Calculated properties

monoclinic P21/c HfO<sub>2</sub> with 6.25% cation-site Gd doping and 1.56% of O sites vacant for charge compensation, clamped to the polar phase's (111) plane at -2% biaxial strain, in its own lowest orientation, one quasi-random Hf30Gd2O63 cell by r2SCAN+rVV10 (remark: the monoclinic phase is strongly distorted) => Z*(Gd), mean 3.97 e, Z*(Hf), mean 5.14 e, Z*(O), mean -2.57 e